Calculated properties

Within PBE, monoclinic ordered Sc0.75In0.25N (C2/m, no. 12) is found to have a length of lattice vector a of 14.06 Å, a b-axis length of 3.235 Å and a lattice parameter c of 10.65 Å.
monoclinic Sn2Ge2C (0 1 0) (Cm, no. 8) (thickness t = 3.9 Å) was studied in r2SCAN, where its computed energy gap equals 0.70 eV.
Within LDA, hexagonal LiRh (P-6m2, no. 187) (remark: doubtful) is found to have an electronic density of states near the Fermi level (within about 0.4 eV) of 0.672 states/eV per atom.
Within LDA, a sheet of SnSiS2Se2 (remark: doubtful: the cell and its end members may not have kept one structure) is found to have a ΔE_mix vs. isostructural 2D SiSSe and 2D SnSSe of 43.38 meV atom⁻¹.
Within r2SCAN, Ta2W4C3N3 (Cm) is found to have an electronic density of states near the Fermi level (within about 0.4 eV) of 0.167 states/eV per atom and a mixing enthalpy with respect to Amm2 TaW2N3 and Amm2 TaW2C3 of -182.2 meV atom⁻¹.
A nanosheet of In4TeSe2S was studied in r2SCAN, where its ΔE_mix vs. isostructural 2D In4Se3S and 2D In4Te3S equals 1.333 meV atom⁻¹.
rhombohedral NiPd (11-20) (R-3m, no. 166) (thickness t = 5.3 Å) was studied in LDA, where its net spin moment equals 0.57 μB/atom.
Within PBEsol+D3(BJ), orthorhombic SrPbGeO4 (P2_12_12_1, no. 19) (remark: doubtful: it includes the strain energy of another functional's geometry) is found to have a ΔE_f of -2.06 eV atom⁻¹.
monoclinic Al6P4SbAs (0 1 0) (Cm, no. 8) (thickness t = 17.9 Å) was studied in PBEsol, where its ionization energy equals 5.08 eV.
Within PET-OMat-S (machine-learned potential), cubic Co3Ir (Pm-3m, no. 221) is found to have a θ_D from the mean sound velocity of 406.2 K.
Within vdW-DF-cx, monoclinic Ga3AsSbP (Cm, no. 8) (remark: doubtful: it includes the strain energy of another functional's geometry) is found to have a ΔE_f of -0.22 eV atom⁻¹.
The (110) surface of zinc-blende CdS (F-43m) (14.4 Å film) was studied in PBEsol, where its ionization energy equals 5.97 eV. When CdS (phase not stated) is measured, the ionisation energy is 6.7 eV (single crystal, (110) face, 1x1 surface).